| Formula | Space group | Functional | Remark | Result |
|---|---|---|---|---|
| Zr3FeRu2 | P4/mmm | DFT-r2SCAN | - | K0 170 GPa |
| CaMg2Cu | Cmcm | DFT-r2SCAN | - | σ_abs/V for a small spherical nanoparticle in water at λ = 400–700 nm 20 μm²/μm³; σ_abs/V for a small spherical nanoparticle in water at λ = 700–1350 nm 4.0 μm²/μm³ |
| BaCa2LaIr | P4/mmm | DFT-r2SCAN | - | stiffness matrix element C11 56.2 GPa; stiffness matrix element C12 14.4 GPa; stiffness matrix element C13 18.8 GPa; stiffness matrix element C33 96.1 GPa; stiffness matrix element C44 17.0 GPa; stiffness matrix element C66 9.5 GPa |
| C10H24GaN3 | P-1 | r²SCAN+rVV10 | - | mean Bader basin volume V_Bader of N 10.1 Å3; mean Bader basin volume V_Bader of H 6.7 Å3; mean Bader basin volume V_Bader of Ga 11.4 Å3; mean Bader basin volume V_Bader of C 8.9 Å3 |
| CoTi2O2(PO4)2 | P21/c | DFT-HSE06 | - | computed direct band gap 4.05 eV |
| TaV3C | Pnma | DFT-r2SCAN | - | volume per atom 12.1 A^3/atom |
| protoamphibole Mg7Si8O22F2 | - | DFT-r2SCAN | - | hole effective mass along [100] 2.3 m0; hole effective mass along [001] 17 m0; hole effective mass along b 35 m0 |
| C32H24N2O14Rh2 | P-1 | r²SCAN+rVV10 shifted to the HSE06 gap | - | static refractive index n(0) 1.79; high-frequency relative permittivity 3.21; 589 nm refractive index 1.88; zero-frequency electronic birefringence Δn(0) 0.286; birefringence value (Δn) at λ = 589 nm 0.364; optical absorption edge at 1 μm⁻¹ (direct transitions only) 2.29 eV |
| Ti2Pd2Cu3 | C2/m | DFT-r2SCAN | metallic, and in good metals electrons carry most of the heat | ratio of bulk to shear moduli (K/G) 3.22; compressional wave velocity 5.25 km s⁻¹; transverse sound velocity 2.46 km s⁻¹; mean sound velocity vm 2.77 km s⁻¹; Debye temperature θD 344 K; κL,min 0.98 W/mK |
| Nb2CoPt9 | P4/mmm | DFT-r2SCAN | - | volume per atom 15.3 A^3/atom |
| BaIn2As2 | R-3m | r²SCAN+rVV10 | - | CIE L* 71; redness (a*) 1; b* -3; chroma (C*ab) 3 |
| Cu6Zn5Al | Cmmm | DFT-r2SCAN | - | unscreened plasma energy of the conduction electrons 8.81 eV; lowest unscreened intraband plasma energy over electric-field directions 8.61 eV; first (lowest) plasmon energy 2.22 eV; spectral width of the transmission window above the plasmon 0.00 eV; −ε′/ε″ (633 nm) 4.4; solar absorptivity of the opaque material 21 % |